According to r2SCAN+rVV10, CHKN2 [P2_12_12_1] has a b-axis hole mass mh,b of 5.8 m_e, a hole eff. mass (a direction) of 6.3 m_e and a c-axis hole mass mh,c of 6.5 m_e.